DFT results

At the r2SCAN, against HSE06's band edges level, an O-site vacancy in praseodymium aluminate (I4/mcm, no. 140) (remark: 4f levels left out) shows an oxygen vacancy donor level below the conduction band minimum of 0.71 eV and a depth of the defect's deepest level from the nearer band edge of 1.14 eV.